Compound; Space group; Case; Functional; Electronic DOS in a window of about ±0.2 eV centered on the Fermi energy [states/eV per atom]
Nb1 P1; P-6m2; (11-20) facet, 4.9 Å film; LDA; 1.020